First-principles data

Within r²SCAN, amorphous Ga0.6Ta0.4O1.9 on 4H-SiC (remark: a learned potential made the glass) is found to have a density ρ of the insulating film of 5.780 g/cc and an insulator ε∞ of 3.450. Within r²SCAN, the a-Be₀.₉Ti₀.₁O₁.₁/single-layer WSe₂ interface (remark: a learned potential made the glass; this method failed its lab check) is found to have a density ρ of the insulating film of 2.535 g/cc and an insulator ε∞ of 2.956.